First-principles data

1. rhombohedral F6 Li1 Sb1 in R-3, No. 148, fluorine vacancy: r2SCAN with HSE06 band edges free-to-bound emission linewidth at 300 K (hole capture in charge state 0) 0.88 eV
2. orthorhombic Na1 O4 Rh1 Zr1 in Imma, No. 74, sodium vacancy: DD-RSH-CAM (remark: further charges may be stable) charge-state transition level (0/−) referenced to the VBM 0.99 eV, charge-state transition level (0/−) under the CBM 3.74 eV
3. orthorhombic Ga1 In1 O4 Zn1(001) in Cmcm, No. 63, outermost layer a half layer of InO2, subsurface ZnGaO2: DFT (r2SCAN) E_surf 1.51 J m⁻²
4. monoclinic Bi2 In5 Te1(110) in Cm, No. 8, outermost layer a half layer of InBi, subsurface In and, on the other side, outermost layer a half layer of InBi, subsurface InTe: r2SCAN+rVV10 γ_avg 0.53 J m⁻², mean direction-averaged surface stress (tensile positive) 0.5 N/m
5. celestine (SrSO4) in Pnma, (100) surface, ending in O over S, 2 O and Sr: DFT (r2SCAN) occupied surface-state energy referenced to the valence band top 1.37 eV, energy separation of unfilled surface states below the conduction-band bottom 0.34 eV, direction-averaged surface stress (tensile positive) 0.6 N/m
6. monoclinic ZrO2 in P2_1/c, No. 14, carbon dopant on an oxygen site neighboring a carbon dopant on an oxygen site: hybrid DFT (HSE06) (remark: a level of C_O–C_O may be missing) complex binding energy (isolated defects minus complex) for EF = Ev + Eg/2 4.47 eV, complex binding energy (isolated defects minus complex) for n-type limit, EF = Ec -0.90 eV, complex binding energy (isolated defects minus complex) for neutral defects 4.79 eV
7. PX-phase PbTiO3, holmium dopant on a lead site: r2SCAN with HSE06 band edges (remark: further charges may be stable) number of unpaired electrons outside 4f shells in charge state +1 0.00, number of unpaired electrons outside 4f shells in charge state 0 1
8. orthorhombic Al1 Ca3 P3(001) in Pnma, No. 62, outermost layer a half layer of Ca, subsurface Ca, from the bulk band edges: DFT (r2SCAN) E_vac − E_CBM 1.35 eV